Computed values

Formula	Space group	System	Theory	Remark	Result
Rh	Fm-3m, no. 225	Cu substituting for Rh at the (111) coherent twin boundary	RPBE on r²SCAN geometries	not checked against measurements	segregation energy (on the site nearest the fault plane, negative if bound) -0.071 eV
Al3Sc	Pm-3m	Zr on Al's site at the antiphase boundary on (111), with a shift of 1/2[1-10]	r2SCAN	not checked against measurements	segregation energy (on the site nearest the fault plane, negative if bound) -0.379 eV; segregation energy (on the lowest site near the fault, negative if bound) -1.768 eV; change in the fault energy per 1% of sites (estimated for a dilute random solution) -30.8 mJ/m²
GaP	F-43m, no. 216	C_Ga at the ISF on the (111) plane, defect charge of +1	PBEsol on rescaled r²SCAN geometries (VASP)	not checked against measurements; uncertain by about 0.005 eV from the potential step across the fault	segregation energy (on the site nearest the fault plane, negative if bound, from the side of the polar fault on which the guest's energy is lower) 0.011 eV; segregation energy (on the lowest site near the fault, negative if bound, from the side of the polar fault on which the guest's energy is lower) -0.028 eV
AlP	F-43m, no. 216	Cu interstitial at the (111) ISF, defect charge of +1	r²SCAN (VASP)	not checked against measurements; uncertain by about 0.005 eV from the potential step across the fault	segregation energy (on the lowest site in the fault, negative if bound, from the side of the polar fault on which the guest's energy is lower) 0.218 eV; segregation energy (on the lowest site near the fault, negative if bound, from the side of the polar fault on which the guest's energy is lower) -0.002 eV
AlN	P6₃mc, no. 186	Sb replacing Al at the I2 fault, (0001) plane,, defect charge of 0	r2SCAN	not checked against measurements; a lower structure may be missing	segregation energy (on the site nearest the fault plane, negative if bound) -0.449 eV; change in the fault energy per 1% of sites (estimated for a dilute random solution) -4.7 mJ/m²
Ru	P6₃/mmc, no. 194	substitutional S on the Ru site at the maximum of the generalized stacking fault energy (GSFE) curve for 1/3[1-100] slip on the (0001) plane	RPBE on r²SCAN geometries	not checked against measurements; the reference site may not be converged; a lower structure may be missing	segregation energy (on the site nearest the fault plane, negative if bound) -0.801 eV
SiC	P6₃mc, no. 186	bismuth occupying the silicon site at a triple Shockley fault with (5,3) stacking on the (0001) plane, 4H polytype, Zhdanov symbol read towards the Si-terminated face, charge state q = +1	PBEsol on rescaled r²SCAN geometries (VASP)	not checked against measurements; uncertain by about 0.01 eV from the potential step across the fault	segregation energy (on the site nearest the fault plane, negative if bound, from the bulk's hexagonal site, from the side of the polar fault on which the guest's energy is lower) 0.199 eV; segregation energy (on the lowest site near the fault, negative if bound, from the bulk's hexagonal site, from the side of the polar fault on which the guest's energy is lower) 0.125 eV
Si	Fd-3m, no. 227	interstitial potassium at a coherent (111) twin boundary, defect charge of +1	r²SCAN (VASP)	not checked against measurements	segregation energy (on the lowest site in the fault, negative if bound) -1.605 eV
Al	Fm-3m	Mn on Al's site at the coherent twin boundary on (111)	PBEsol on r²SCAN geometries	not checked against measurements; the reference site may not be converged; this method finds another magnetic state	segregation energy (on the site nearest the fault plane, negative if bound) 0.026 eV; segregation energy (on the lowest site near the fault, negative if bound) 0.020 eV
Ir	Fm-3m, no. 225	Mn substituting for Ir at the (111) coherent twin boundary	RPBE on r²SCAN geometries	not checked against measurements	segregation energy (on the site nearest the fault plane, negative if bound) -0.087 eV
Au	Fm-3m, no. 225	substitutional Al on the Au site at the maximum of the generalized stacking fault energy (GSFE) curve for 1/6[11-2] slip on the (111) plane	PBEsol on r²SCAN geometries	not checked against measurements	segregation energy (on the site nearest the fault plane, negative if bound) -0.027 eV
TiN	Fm-3m	N vacancy at the top of the slip by 1/2[1-10] on (110)	PBEsol on r²SCAN geometries	not checked against measurements	segregation energy (on the site nearest the fault plane, negative if bound) 0.074 eV; segregation energy (on the lowest site near the fault, negative if bound) 0.013 eV